First-principles data

formula & symmetry & theory & remark & formation energy [eV/atom] \\
\hline
ordered Rb$_{0.5}$Cs$_{0.5}$YSe$_2$ & #187 & TM & - & -1.83 \\
Ti$_3$Zn$_2$Al intermetallic & #65 & LDA & doubtful: it includes the strain energy of another functional's geometry & -0.28 \\